Computed values

formula	space group	case	functional	calculated band gap [eV]
SrAgBiSe3	P21/m	-	GW (G₀W₀@r²SCAN)	1.53
GaSe (gallium(II) selenide)	-	2D form, two layers, turned 180°, Se over Se	HSEsol	2.35
Ba4CuAuAs2	P4/mmm, tetragonal	1 + 1 superlattice	AM05	0.31
Ta4W2TiAl	P4/mmm, tetragonal	1 + 1 superlattice	MS-B86bl	0.00
L10 CoNi	P4/mmm, tetragonal	1 + 1 superlattice	GW (G₀W₀@PBEsol)	0.00
ZrNb2Mn	P4/mmm, tetragonal	-	PBEsol	0.00
MgHfZr	P2_1/m, monoclinic	2 + 2 superlattice	HSE03	0.00
Ni2Ga2Al	P-3m1, trigonal	-	HSE06	0.00
SiTe2 (silicon ditelluride)	Pa-3, cubic	-	LDA	0.00